Computed values

1. PrCuPb (P63/mmc): DFT-r2SCAN mean Bader charge (Pr) 1.51 e, mean Bader charge (Cu) -0.40 e, mean Bader charge (Pb) -1.11 e
2. BaPa2S6 (P-31m): r²SCAN+rVV10 distance to the next valence band 0.33 eV
3. MgNb4O10 (P1): DFT-r2SCAN elastic constant (C45) -1.9 GPa, elastic constant (C46) 6.6 GPa, elastic constant (C56) 10.3 GPa
4. Mn₃F₁₀ (P1̄, No. 2): r²SCAN+U nearest neighbours (Mn–F) 1.70 Å
5. RuAg₂Br₄F₂ (C2/m, No. 12): DFT-HSE06 calculated least direct gap 2.07 eV
6. C₁₂H₁₀Cl₂N₆O₈ (P1̄, No. 2): r²SCAN+rVV10 field gradient Vzz (Cl) 0.63 ×10²¹ V/m², field gradient's asymmetry (Cl) 0.40, quadrupole coupling size (Cl) 1.24 MHz, highest NQR line (Cl) 0.635 MHz
7. AlPt₄Y₂Si₃ (P4̄m2, No. 115): DFT-r2SCAN reflectance (450 nm) 39 %, reflectance (550 nm) 43 %, reflectance (633 nm) 53 %, reflectance (650 nm) 54 %
8. Y₄Ge₃Si (Pmm2, No. 25): DFT-r2SCAN mean Bader charge (Y) 1.53 e, mean Bader charge (Ge) -1.54 e, mean Bader charge (Si) -1.49 e
9. Sn₂Pd₃P (Cmc2₁, No. 36): DFT-r2SCAN energy of formation -0.47 eV/atom
10. Sr3TeO6 (P-1): DFT-r2SCAN mean Bader basin volume (Sr) 16.4 Å³, mean Bader basin volume (Te) 8.4 Å³, mean Bader basin volume (O) 14.5 Å³
11. Ga₃InLa₂ (Fmmm, No. 69): DFT-r2SCAN wavelength (dip in reflectance) 510 nm, reflectance (dip in reflectance) 43 %
12. Au₅Ag₆Pd (C2/m, No. 12): DFT-r2SCAN electrons per atom (filled shells, Pd 4d) 9.5, band centre from the Fermi level (filled shells, Pd 4d) -2.25 eV, electrons per atom (filled shells, Ag 4d) 9.9, band centre from the Fermi level (filled shells, Ag 4d) -4.69 eV, electrons per atom (filled shells, Au 5d) 9.8, band centre from the Fermi level (filled shells, Au 5d) -4.31 eV